Simulation summary

DFT-PBEsol predicts that Ga$_2$AlIn$_2$P$_4$As (space group No. 8) (-2.4% [100] uniaxial strain) has an electron effective mass of 0.10 m_0. rMS-RPBEl predicts that Si (space group C2/m) (+3.6% biaxial strain in the (010) plane, other dimensions held) (remark: doubtful: the k-points may have missed a band edge, or a crossing of bands) has an electron effective mass of 0.33 m_0. As measured, unstrained Si (phase not stated) has an electron mass of 0.19 m_e (smallest effective mass). DFT-r2SCAN predicts that SnGe$_5$N$_8$ (space group No. 216) (same cell size and shape as SnSi$_5$N$_8$) has an electron effective mass of 0.40 m_0. mBJ gives AlInO$_3$ (space group No. 161) an electron effective mass of 0.37 m_0. DFT-r2SCAN gives GaAlAg$_2$Se$_4$ (space group No. 82) (biaxial ε$_∥$ = -1.6%, (001) plane) an electron effective mass of 0.13 m_0. DFT (LDA) gives PbBa$_3$S$_4$ (space group No. 123) an electron effective mass of 0.24 m_0. GLLB-SC gives Mo$_2$W$_2$SeTe$_7$ (space group No. 156) (uniaxial ε_[1-100] = +2%, ε$_⊥$ = 0) an electron effective mass of 0.70 m_0. DFT-PBEsol predicts that Ga$_2$SiGeO$_6$ (space group No. 157) (at 9 GPa) has an electron effective mass of 0.36 m_0. DFT-HSE06 gives CaSiCl$_6$ (space group No. 148) an electron effective mass of 1.65 m_0. PBEsol+D3(BJ) predicts that InCdLiSe$_3$ (space group No. 8) has an electron effective mass of 0.14 m_0. DFT (LDA) gives HfH$_2$Se$_2$ (space group No. 12) (remark: doubtful) an electron effective mass of 0.44 m_0. DFT-r2SCAN predicts that AlLiCs$_2$H$_6$ (space group No. 225) has an electron effective mass of 0.46 m_0. DFT-PBEsol gives RuSrO$_3$ (space group No. 11) (remark: doubtful) an electron effective mass of 2.83 m_0. DFT-PBEsol predicts that AuBa$_2$N (space group No. 160) (remark: doubtful) has an electron effective mass of 0.24 m_0. DFT-HSE06 gives Ba$_3$SSe$_2$ (space group No. 71) (under +1.5% shear between [001] and [100]) (remark: doubtful) an electron effective mass of 0.42 m_0. TASK gives NaRbCsAs (space group No. 186) (at 2 GPa) an electron effective mass of 0.29 m_0.